DFT results

crystal; case; theory; remark; Ga 2p XPS binding energy shift vs. the mean over Ga atoms in the defect-free film [eV]
non-crystalline InGaZnO₄ formed by cooling at 270 kelvin per picosecond; "Ga atom (neighbours O at 1.84, 1.90, 1.91, 1.97 and 2.15 Å; nearest metal Zn at 2.93 Å), defect-free quenched configuration #3"; r²SCAN ΔSCF; "not checked against measurements; a learned potential made the glass"; -0.19